Calculations on PbI2 (space group No. 60) with DFT-PBE yield a magnetization M of 0.00 μ_B/atom.